Crystal & Symmetry & System & Method & Refractive index at 589 nm with excitons & measured \\
\hline
Cs2Cd2F4BrCl & I4mm & on the lattice of Rb2Cd2F4BrCl & HSE06+BSE & 1.774 & - \\
zinc-blende ZnS & F-43m & -3% uniaxial strain along [001] & HSE06+BSE & 2.646 & unstrained ZnS (zincblende, F-43m): refractive index 2.25 (at 10600 nm) \\
orthorhombic Mg2ZnO3 & Immm, orthorhombic & ε = +1.6% along [001], all other strain components zero & HSE06+BSE & 1.963 & - \\
trigonal Be6S5O & P31m, trigonal & (0001) plane strained biaxially by +0.8% & HSE06+BSE & 2.422 & - \\
chalcopyrite MgSiN2 & I-42d & at 10 GPa & G0W0+BSE & 2.084 & - \\
trigonal BaSr2S3 & P-3m1, trigonal & - & HSE06+BSE & 2.391 & - \\
MgCaO2 & R-3m & - & HSE06+BSE & 1.909 & - \\
tetragonal PbTa2O6 & P4/mmm, tetragonal & uniaxial strain ε = +2.25% along [001] & HSE06+BSE & 2.509 & - \\
zincblende BP & - & ε = -2.4% along [001], all other strain components zero & HSE06+BSE & 3.216 & unstrained BP (F-43m): refractive index 3.25 (at 589 nm) \\
BaPbHfZrO6 & Cm & - & HSE06+BSE & 2.406 & - \\
trigonal InCdGaF6 & P312, trigonal & (0001) plane strained biaxially by +2.4% & G0W0+BSE & 1.624 & - \\
K2O & Pnma & - & HSE06+BSE & 1.974 & - \\
HfZrO4 & P21/c & - & HSE06+BSE & 2.201 & - \\
Sr2InSbO6 & C2/m & - & G0W0+BSE & 1.974 & - \\
InAlGa2O6 & Cm & - & G0W0+BSE & 1.877 & - \\
hexagonal KNaS & P63/mmc, hexagonal & - & HSE06+BSE & 2.274 & - \\
AlN & Fm-3m & - & HSE06+BSE & 2.208 & AlN (wurtzite, P63mc): refractive index 2.15 (300 K, infrared) \\
monoclinic Ca5B3O9F & Cm, monoclinic & ε = +1.5% along [010], all other strain components zero & HSE06+BSE & 1.748 & - \\
orthorhombic CaPbHf2O6 & Imm2, orthorhombic & +3% biaxial strain in (100), no Poisson relaxation & HSE06+BSE & 2.403 & - \\
orthorhombic MgZnS2 & Pmc21, orthorhombic & - & G0W0+BSE & 2.235 & - \\
monoclinic CaGe4O9 & C2, monoclinic & (010) plane strained biaxially by -0.5% & HSE06+BSE & 1.877 & - \\
Ba2Lu2O5 & P4/mmm & at 8 GPa & HSE06+BSE & 2.071 & - \\
orthorhombic CdHfO3 & Cmcm, orthorhombic & - & HSE06+BSE & 2.207 & - \\
rhombohedral Ga2O3 & R3m, rhombohedral & - & G0W0+BSE & 2.062 & Ga2O3 (β, C2/m): refractive index 1.95 (at 800 nm, approximate, anisotropy very small) \\